| Formula | Space group | System | Functional | Remark | Result | expt. |
|---|---|---|---|---|---|---|
| Mo2S8TaW | No. 187 | - | PBE+D3(BJ) | - | theoretical band gap 0.00 eV | - |
| Cl8ScTa | No. 3 | +1% (001) biaxial strain | r2SCAN+rVV10 | doubtful: it includes the strain energy of another functional's geometry | energy relative to the unstrained cell 1.337 meV/atom | - |
| MnB2 | P6/mmm | - | DFT-r2SCAN | - | density of states within about 0.4 eV of the Fermi level 0.135 states/eV per atom; largest spin moment on one atom 2.829 μB | ordered moment 2.6 μB (for Mn, 77 K) |
| ordered W0.5Mo0.5N | No. 156 | (0001) in-plane biaxial strain of +2%, no out-of-plane cell relaxation | DFT-PBE | doubtful | energy relative to the unstrained cell 18.01 meV/atom | - |
| Na2LiNbO4 | P-6m2 | - | DFT-PBE | - | formation energy -1.87 eV per atom | - |
| ZnPbCl6 | R-3 | - | MACE-MPA-0 (machine-learned potential) | - | volume 26.2 Å³ per atom | - |
| MgPb2S2Se | No. 71 | -2.4% (001) biaxial strain | revPBE | - | energy relative to the unstrained cell 9.302 meV/atom; mean in-plane stress, positive in tension -2.470 GPa | - |
| AuGaNi2Sr | No. 129 | - | DFT-PBE | - | theoretical gap between filled and empty bands at the mesh's k-points, which can be wider than the band gap (0 if under 0.1 eV) 0.00 eV | - |